Computed values

When MgZnO2 (P3m1) (+3% biaxial strain in the (0001) plane) is calculated with HSE (remark: doubtful: it includes the strain energy of another functional's geometry), the E_strain is 21.41 meV per atom.